DFT results

zinc-blende ZnS [F-43m], Ti atom occupying a Zn lattice site; HSE06 (remark: this method missed its lab check on levels); emission width at 300 K (hole capture at charge 0) 0.35 eV
GaAl3P4 [P-43m], Ru on Ga's site, an ordered alloy; HSE06; emission width at 300 K (electron capture at charge +1) 0.27 eV
zinc-blende ZnSe [F-43m], Nb on Zn's site; DD-RSH-CAM; emission width at 300 K (electron capture at charge +2) 0.32 eV
Zn2SnO4 [P4_122], As atom occupying an O lattice site, 8d site, nearest neighbors 3 Zn + 1 Sn, mean bond length 2.04 Å; HSE06 (remark: a lower state may be missing; not checked against measurements); emission width at 300 K (hole capture at charge -1) 0.54 eV
rutile GeO2, Pd atom occupying a Ge lattice site; HSE06; emission width at 300 K (hole capture at charge -1) 0.71 eV
Ga3AlP4 [P-43m], Sb on Al's site, an ordered alloy; DD-RSH-CAM; emission width at 300 K (hole capture at charge +1) 0.30 eV
MgZnSe2 [P-4m2], B atom occupying a Se lattice site, atomically ordered alloy; HSE06; emission width at 300 K (hole capture at charge -1) 0.42 eV
Al4Sb3As [P-43m], Mn in an interstitial position, atomically ordered alloy; HSE06 (remark: a lower state may be missing; a less sure level; this method missed its lab check on levels); emission width at 300 K (hole capture at charge +1) 0.21 eV
MgZn7Se8 [F-43m], K atom occupying a Zn lattice site, ordered compound, not a random alloy, Wyckoff site 4b, 4 × Se at d_avg = 2.47 Å; DD-RSH-CAM (remark: a lower state may be missing; this method missed its lab check on levels); emission width at 300 K (electron capture at charge 0) 0.28 eV
MgZn3Se4 [P-43m], Rh on Zn's site, an ordered alloy; DD-RSH-CAM; emission width at 300 K (hole capture at charge -1) 0.34 eV
Al8SbAs7 [F-43m], Ru in an interstitial position, atomically ordered alloy; HSE06 (remark: a lower state may be missing; this method missed its lab check on levels); emission width at 300 K (electron capture at charge +1) 0.22 eV
Al7BN8 [Cm], Ce atom occupying a B lattice site, atomically ordered alloy; DD-RSH-CAM (remark: not checked against measurements); emission width at 300 K (electron capture at charge +1) 0.69 eV
Ge4SeS3 [P-1], Bi on S's site, an ordered alloy, on the 2i site with 3 Ge neighbours at a mean 2.43 Å; HSE06 (remark: not checked against measurements); emission width at 300 K (electron capture at charge 0) 0.26 eV
B3 AlP, Au atom occupying an Al lattice site; HSE06; emission width at 300 K (electron capture at charge 0) 0.28 eV
ScAl7N8 [Cm], Au atom occupying an Al lattice site, alloy with ordered site occupancy, 2a crystallographic site with 4 adjacent nitrogen atoms, 1.91 Å away on average; DD-RSH-CAM; emission width at 300 K (electron capture at charge -1) 0.53 eV
Al2SbAs [P-4m2], Zr atom occupying an Al lattice site, atomically ordered alloy; HSE06 (remark: this method missed its lab check on levels); emission width at 300 K (hole capture at charge 0) 0.22 eV